Calculated properties

TASK on r2SCAN geometries run on Be-doped AlAs (F-43m, 6.8×10²⁰ cm⁻³, 3.12% of Al sites substituted), neutral dopants on a regular lattice, r2SCAN cell of the dopant-free crystal, SOC off (remark: not checked against measurements) finished: penetration of the Fermi level into the valence band = 0.142 eV, E_CBM − E_F = 2.571 eV
TASK on r2SCAN+rVV10 geometries run on γ-InSe (R3m) with Cd on 2% of the In sites (3.4×10²⁰ cm⁻³), bulk layered crystal, periodic array of neutral dopants, site beside 3 Se and 1 In (in its layer's upper half, along z), at the undoped r2SCAN+rVV10 lattice, site symmetry 3m, no spin-orbit coupling (remark: not checked against measurements; another form is close in energy, and other methods may prefer it) finished: rigid-band E_V − E_F of the undoped host at the same hole density = 0.248 eV, density of states at E_F with the host bands unperturbed and E_F shifted to give the same hole concentration = 2.3e+21 per eV per cm³
DFT-r2SCAN run on c-Ge (Fd-3m) at a substitutional Be doping level of 3.4×10²⁰ cm⁻³ (atomic fraction 0.781%), periodic dopants in the neutral charge state, undoped r2SCAN lattice vectors, spin-orbit effects omitted, bottom of the conduction band taken at L (remark: not checked against measurements) finished: Fermi level position below the valence band maximum of the undoped host at the same hole concentration with a jellium background = 0.327 eV
DFT-r2SCAN run on P-4m2 GaAlAs2 with 3.4×10²⁰ Si atoms/cm³ occupying 1.56% of the As positions, ordered alloy supercell, periodic charge-neutral doping, pristine r2SCAN lattice constants, SOC not included (remark: not checked against measurements) finished: rigid-band E_V − E_F of the undoped host at the same hole density = 0.122 eV, density of states at E_F with the host bands unperturbed and E_F shifted to give the same hole concentration = 4.7e+21 per eV per cm³
TASK on r2SCAN+rVV10 geometries run on antimony-doped 2H-WSe2 (P63/mmc) at a doping level of 3.2×10²⁰ atoms/cm³ (1% Se-site substitution), layered crystal in bulk form, neutral dopant superlattice, r2SCAN+rVV10 cell parameters of the undoped host, SOC excluded (remark: not checked against measurements; the sampled k-points may miss some valleys) finished: Fermi level position below the valence band maximum of the undoped host at the same hole concentration with a jellium background = 0.210 eV
DFT-r2SCAN run on AlP (F-43m) with Be on 3.12% of the Al sites (7.6×10²⁰ cm⁻³), periodic array of neutral dopants, at the undoped r2SCAN lattice, no spin-orbit coupling (remark: not checked against measurements) finished: Fermi level position below the valence band maximum of the undoped host at the same hole concentration with a jellium background = 0.129 eV
LAK on r2SCAN geometries run on Si3Ge (P-4m2) with Be on 2.08% of the Si sites (7.5×10²⁰ cm⁻³), ordered alloy, periodic array of neutral dopants, site beside 2 Si and 2 Ge, at the undoped r2SCAN lattice, site symmetry mm2, no spin-orbit coupling (remark: not checked against measurements; another form is close in energy, and other methods may prefer it) finished: rigid-band E_V − E_F of the undoped host at the same hole density = 0.422 eV, density of states at E_F with the host bands unperturbed and E_F shifted to give the same hole concentration = 6e+21 per eV per cm³
DFT-r2SCAN run on Mg-doped GaAlAs2 (P-4m2, 1.4×10²¹ cm⁻³, 12.5% of Ga sites substituted), ordered alloy supercell, periodic charge-neutral doping, pristine r2SCAN lattice constants, SOC not included (remark: not checked against measurements) finished: penetration of the Fermi level into the valence band = 0.249 eV, E_CBM − E_F = 1.838 eV
DFT-r2SCAN run on Zn-substituted GaP (F-43m, Ga-site dopant fraction 6.25%, dopant concentration 1.5×10²¹ cm⁻³), neutral dopants on a regular lattice, r2SCAN cell of the dopant-free crystal, SOC off (remark: not checked against measurements) finished: penetration of the Fermi level into the valence band = 0.311 eV, E_CBM − E_F = 2.134 eV
HSE06 on r2SCAN geometries run on Be-doped GaAlAs2 (P-4m2, 1.4×10²¹ cm⁻³, 12.5% of Al sites substituted), ordered alloy supercell, periodic charge-neutral doping, pristine r2SCAN lattice constants, SOC not included (remark: not checked against measurements) finished: Fermi level position below the valence band maximum of the undoped host at the same hole concentration with a jellium background = 0.297 eV
TASK on r2SCAN geometries run on BAs (F-43m) with Ge on 1.56% of the As sites (5.7×10²⁰ cm⁻³), periodic array of neutral dopants, at the undoped r2SCAN lattice, no spin-orbit coupling (remark: not checked against measurements) finished: Fermi level position below the valence band maximum of the undoped host at the same hole concentration with a jellium background = 0.285 eV
TASK on r2SCAN geometries run on InAlP2, P-4m2 phase, with 6.25% of P replaced by C (1.4 × 10^21 cm^-3), ordered alloy supercell, periodic charge-neutral doping, pristine r2SCAN lattice constants, SOC not included (remark: not checked against measurements) finished: Fermi level position below the valence band maximum of the undoped host at the same hole concentration with a jellium background = 0.303 eV
TASK on r2SCAN geometries run on InAlP2 (P-4m2) with Mg on 3.12% of the Al sites (3.4×10²⁰ cm⁻³), ordered alloy, periodic array of neutral dopants, at the undoped r2SCAN lattice, no spin-orbit coupling (remark: not checked against measurements) finished: penetration of the Fermi level into the valence band = 0.146 eV, E_CBM − E_F = 2.706 eV
r2SCAN on r2SCAN+rVV10 geometries run on vanadium-doped 2H-MoTe2 (P63/mmc) at a doping level of 5.4×10²⁰ atoms/cm³ (4.17% Mo-site substitution), layered crystal in bulk form, neutral dopant superlattice, r2SCAN+rVV10 cell parameters of the undoped host, SOC excluded (remark: not checked against measurements) finished: rigid-band E_V − E_F of the undoped host at the same hole density = 0.139 eV, density of states at E_F with the host bands unperturbed and E_F shifted to give the same hole concentration = 8.1e+21 per eV per cm³